SrMg6Ag2 (P4/mmm), Y substituting for Sr, 1 in 4 by sX-LDA -> density of states within about 0.4 eV of the Fermi level 0.413 states/eV per atom
HfGaAl2 intermetallic (I4/mmm, No. 139), Cd incorporated on the Al sublattice, 1 in 18 by WC -> density of states within about 0.4 eV of the Fermi level 0.338 states/eV per atom